First-principles data

compound  system  theory  remark  E$_{des}$ of the gaseous product [eV]
α-cristobalite SiO$_2$(101) surface with a single-silanol density of 4.9 nm⁻²  reaction O-Hf(NEtMe)3* + HCOOH → O-Hf(NEtMe)2(O2CH)* + HNEtMe (co-reactant's ligand exchange; following O-H* + Hf(NEtMe)4 → O-Hf(NEtMe)3* + HNEtMe; the grafted Hf is bonded to one O and one OH of the surface), surface supercell of 1.63 nm²  rev-vdW-DF2//r²SCAN+rVV10  not checked against measurements; includes a rearrangement after desorption; other bonds change too  -0.14